## dissociation of adsorbed HCOOH into adsorbed CHOH and O on Ru(0001) with 1.9 preadsorbed Cp ligands per nm², surface cell area 1.59 nm²
harmonic transition-state theory on RPBE//rev-vdW-DF2 results
remark: any barrier to entering the layer is left out
log10 of the reactive sticking coefficient at 300 °C, neglecting site blocking by the layer: -13.9

## Mg_1 on Ir(100)
PBEsol results
remark: the same calculation in r2SCAN+rVV10 missed its lab check on metal adatoms
E<sub>ad</sub>, free-atom reference (negative for exothermic adsorption): -3.652 eV

## reaction Hf(cyclo[CCHCHCHCH])Cl* → HfCl* + cyclo[CCHCHCHCH]* on Hf/N-terminated HfN(100)
RPBE//rev-vdW-DF2 results
remark: the saddle is mainly another motion than the bond's breaking
transition-state energy relative to the adsorbed reactant: 2.44 eV

## α-quartz SiO<sub>2</sub>(10-10) with 7.6 vicinal silanols per nm², etch step (*O)3Si(OH) + HF(g) → (*O)2SiF(OH) + *OH (HF breaking the Si-O back bond, with a neighbouring group of the surface as the proton's relay), 1.31 nm² surface cell
r²SCAN+rVV10 results
d(Si–F) of the new bond in the product: 1.57 angstrom
length of the shorter of the two O-H bonds formed, in the product: 0.96 angstrom
length of the new O-H bond in the product, longer of two: 0.97 angstrom

## gaseous Si(NH2)2, name: diamidosilicon
binary-encounter-Bethe (BEB) theory on G0W0 levels//ωB97X-D3(BJ) results
remark: not checked against measurements
Maxwellian electron-impact ionization rate coefficient at T<sub>e</sub> = 2 eV: 4.9e-16 m³/s
Maxwellian electron-impact ionization rate coefficient at T<sub>e</sub> = 3 eV: 3.2e-15 m³/s
Maxwellian electron-impact ionization rate coefficient at T<sub>e</sub> = 5 eV: 1.7e-14 m³/s
Maxwellian electron-impact ionization rate coefficient at T<sub>e</sub> = 10 eV: 7.5e-14 m³/s

## first-order saddle point on the gas-phase reaction path from WCl<sub>5</sub> + Si(NH<sub>2</sub>)(OSiH<sub>3</sub>)<sub>3</sub> to W(NHSi(OSiH<sub>3</sub>)<sub>3</sub>)Cl<sub>4</sub> + HCl, doublet path; second reactant: a molecular model of an amino group on oxide; surface modeled: silicon oxynitride
ωB97X-D3(BJ) results
W-Cl distance (breaking bond): 2.71 angstrom
Mayer bond order of the breaking W–Cl bond: 0.45
H-N distance (breaking bond): 1.55 angstrom
Mayer bond order of the breaking H–N bond: 0.17
length of the forming W–N bond: 2.01 angstrom
Mayer bond order of the forming W-N bond: 0.93

## ferroelectric orthorhombic HfO<sub>2</sub>, nearest-neighbor C<sub>O</sub>–Sc<sub>Hf</sub> pair, most stable geometry for each charge state
HSE06 results
remark: not checked against measurements
ΔE<sub>f</sub> (q = -1, E<sub>F</sub> = E<sub>VBM</sub>) at a hydrostatic volume change ΔV/V<sub>0</sub> = -1.5%: 139 meV
ΔE<sub>f</sub> (q = -1, E<sub>F</sub> = E<sub>VBM</sub>) at a hydrostatic volume change ΔV/V<sub>0</sub> = +1.5%: -145 meV
strain-induced shift in formation energy under -2% in-plane biaxial strain on (001), q = -1, E<sub>F</sub> = E<sub>VBM</sub>: 63 meV
strain-induced shift in formation energy under +2% in-plane biaxial strain on (001), q = -1, E<sub>F</sub> = E<sub>VBM</sub>: -182 meV
ΔE<sub>f</sub> (q = -1, E<sub>F</sub> = E<sub>VBM</sub>) at -1% strain under uniaxial stress along [100]: -85 meV
ΔE<sub>f</sub> (q = -1, E<sub>F</sub> = E<sub>VBM</sub>) at +1% strain under uniaxial stress along [100]: 69 meV

## H migration toward the surface in the Ni-terminated δ-Ni<sub>2</sub>Si(100) slab, cell convention b < a < c, the least tightly bound atom in a 9.6 H/nm² overlayer (5 per cell), the others kept adsorbed, most stable site with 2.15 Å ≤ d ≤ 4.3 Å → most stable site with d ≤ 2.15 Å, d the depth
r²SCAN+rVV10 on rescaled rev-vdW-DF2 geometries results
remark: not checked against measurements; not the effective barrier, as the route passes a lower minimum that would trap the atom
energy of the saddle point relative to the starting site, without zero-point energy: 0.42 eV